According to r2SCAN+rVV10 with HSE06 band edges, the BiO2(111)/Ag3AsS4(010) heterointerface has a ΔE_v (BiO2 relative to Ag3AsS4) of -1.42 eV and a ΔE_c (BiO2 relative to Ag3AsS4) of -0.703 eV.
According to r2SCAN+rVV10 with HSE06 band edges, the CsBr(110)/InAs(110) heterointerface has a ΔE_v (CsBr relative to InAs) of -2.64 eV and a ΔE_c (CsBr relative to InAs) of 2.64 eV.
According to r2SCAN+rVV10 with HSE06 band edges, R-3m GeSb2Te4(0001) on I-42d CuPN2(100) has a ΔE_v (GeSb2Te4 relative to CuPN2) of 1.12 eV and a ΔE_c (GeSb2Te4 relative to CuPN2) of -1.94 eV.
At the r2SCAN+rVV10 with HSE06 band edges level, the Rb2O(100)/Bi4Si3O12(100) heterointerface shows a ΔE_v (Rb2O relative to Bi4Si3O12) of 2.82 eV and a ΔE_c (Rb2O relative to Bi4Si3O12) of 0.736 eV.
According to r2SCAN+rVV10 with HSE06 band edges, the NaLuS2(10-14)/MoSe2(0001) heterointerface, fit 2 has a ΔE_v (NaLuS2 relative to MoSe2) of -0.404 eV and a ΔE_c (NaLuS2 relative to MoSe2) of 1.44 eV.
According to r2SCAN+rVV10 with HSE06 band edges, P21/c La2SiO5(010) on Fm-3m TbN(100) (remark: 4f levels left out) has a ΔE_v (La2SiO5 relative to TbN) of -3.32 eV and a ΔE_c (La2SiO5 relative to TbN) of 2.19 eV.
At the r2SCAN+rVV10 with HSE06 band edges level, the SrAgP(10-12)/CaMg2N2(10-11) heterointerface shows a ΔE_v (SrAgP relative to CaMg2N2) of 1.27 eV and a ΔE_c (SrAgP relative to CaMg2N2) of -1.09 eV.
According to r2SCAN+rVV10 with HSE06 band edges, the rhombohedral Al2O3(01-12)/ferroelectric orthorhombic ZrO2(110) heterointerface has a ΔE_v (Al2O3 relative to ZrO2) of -0.492 eV and a ΔE_c (Al2O3 relative to ZrO2) of 2.20 eV.
At the r2SCAN+rVV10 with HSE06 band edges level, the rhombohedral MoS2(0001)/CsO(010) heterointerface shows a ΔE_v (MoS2 relative to CsO) of -0.170 eV and a ΔE_c (MoS2 relative to CsO) of -1.99 eV.
According to r2SCAN+rVV10 with HSE06 band edges, the AgAlS2(110)/Ta3N5(001) heterointerface has a ΔE_v (AgAlS2 relative to Ta3N5) of 0.375 eV and a ΔE_c (AgAlS2 relative to Ta3N5) of 1.33 eV.
According to r2SCAN+rVV10 with HSE06 band edges, Fm-3m CaF2(110) on C2/c Y2MoO6(010), fit 2 has a ΔE_v (CaF2 relative to Y2MoO6) of -3.00 eV and a ΔE_c (CaF2 relative to Y2MoO6) of 3.17 eV.
According to r2SCAN+rVV10 with HSE06 band edges, P63/mmc LaSeF(10-10) on C2/m Ga2O3(100) has a ΔE_v (LaSeF relative to Ga2O3) of 2.56 eV and a ΔE_c (LaSeF relative to Ga2O3) of 0.840 eV.